Calculated properties

C6GeSi5 (Cm), substitutional Al impurity at the Si site (site 4 of 5), dopant: Al, 4%; r²SCAN+D3(BJ); lattice constant a: 10.99 Å; lattice constant b: 3.038 Å; lattice constant c: 9.601 Å; mean distance from the doped site to its 4 nearest neighbours: 1.970 Å; change in volume per atom: 0.543 %